Computed values

1. AgAl$_{4}$IrNiPt [Amm2, no. 38]: DFT-r2SCAN formation energy -0.65 eV/atom
2. NiPtRh$_{6}$ [Cmmm, no. 65]: PET-OMat-S (machine-learned potential) formation energy 0.01 eV/atom